Calculated properties

| Crystal | Case | Theory | Remark | Ru 3d5/2 BE shift from the substrate signal [eV] |
|---|---|---|---|---|
| clean RuAl(110) surface | surface Ru atom (bonded to 6 Al and 4 Ru, and to 2 Cl of the adsorbate; 0.1 Å above the adsorbate-free surface's top heavy atom) beside reacted Si2Cl6 (split into Cl3Si2 (on Ru) and 3 × Cl (on Al and Ru)), surface coverage 1.00 nm⁻² | PBEsol ΔSCF on r2SCAN+rVV10 geometries | its lab check passed, but had no case like this; other products may be lower | 0.30 |